DFT results

crystal & space group & case & functional & remark & specific surface energy [J m⁻²] \\
\hline
Fe6CoAl & P4/mmm & (111)-oriented surface & DFT (r2SCAN) & - & 2.5 \\
Chevrel-phase Mo3Te4 & - & (10-11)-oriented surface & RPBE & - & 0.1 \\
Ca2Cd2P3 & C2/m & (111)-oriented surface & DFT (r2SCAN) & - & 0.6 \\
LaAu3 & P63/mmc & (30-31) surface & DFT (r2SCAN) & - & 0.8 \\
CeIrZn2 & Cmcm & (131) surface & DFT (r2SCAN) & - & 1.4 \\
LaGeSbO6 & P312 & (2-1-12)-oriented surface & r²SCAN+rVV10 & - & 1.3 \\
GdCu4Au & F-43m & (110)-oriented surface & DFT (r2SCAN) & - & 1.6 \\
HfSeI & P42/mmc & (110)-oriented surface & DFT (r2SCAN) & - & 0.3 \\
Hf6CoGa2 & P-62m & (10-10)-oriented surface, non-spin-polarized & DFT (r2SCAN) & - & 2.0 \\
SrCd2Sb2 & P-3m1 & (0001)-oriented surface & r²SCAN+rVV10 & - & 0.5 \\
A15 Ta3Au & Pm-3n & (310)-oriented surface & DFT (r2SCAN) & - & 2.6 \\
CaMgZn & Amm2 & (311)-oriented surface & DFT (r2SCAN) & - & 0.8 \\
Ag2HgGeSeS3 & Pc & (101)-oriented surface & DFT (r2SCAN) & - & 0.3 \\
TaBe8Sn7As16 & I-4 & (102)-oriented surface & DFT (r2SCAN) & - & 0.8 \\
Ti2MoIr & Fm-3m & (311)-oriented surface & DFT (r2SCAN) & - & 2.7 \\
Al31Bi & Pm-3m & (110) surface & DFT (r2SCAN) & - & 0.8 \\
AgAlSnSe4 & I-4 & (101)-oriented surface & r²SCAN+rVV10 & - & 0.6 \\
MgZn2S3 & Fdd2 & (132) surface & r²SCAN+rVV10 & - & 0.7 \\
BaRhHf7O16 & P1 & (001) surface & DFT (r2SCAN) & may be polar & 1.3 \\
orthorhombic yttrium orthocobaltite & - & (001)-oriented surface, non-spin-polarized & r²SCAN+rVV10 & - & 2.1 \\
1T-SnSe2 & P-3m1 & (0001) surface & r²SCAN+rVV10 & - & 0.1 \\
Sr2Rh2Sb & C2/c & (11-1)-oriented surface & DFT (r2SCAN) & - & 0.8 \\
zircon-type lutetium orthoarsenate & - & (100)-oriented surface & DFT (r2SCAN) & - & 0.7 \\
BaTaO3 & Pm-3m & (110)-oriented surface & r²SCAN+rVV10 & - & 1.7 \\
NaSn3Te4 & Cmmm & (221)-oriented surface & r²SCAN+rVV10 & - & 0.4 \\
K2CuCl5 & Pnma & (001)-oriented surface & r²SCAN+rVV10 & - & 0.3 \\
CsI4 & P21/c & (010) surface & r²SCAN+rVV10 & - & 0.2 \\
AgAsO2 & C2 & (100) surface & DFT (r2SCAN) & - & 0.4 \\
MgAg12Zn6 & R-3 & (5-3-22) surface & DFT (r2SCAN) & - & 1.0 \\
Sr2Pt2Cd & Immm & (011) surface & DFT (r2SCAN) & - & 0.7 \\
Mn2V3O8 & C2/m & (40-1)-oriented surface & DFT (r2SCAN) & - & 0.8 \\
Ta3Ge & I-4 & (310)-oriented surface & DFT (r2SCAN) & - & 2.5 \\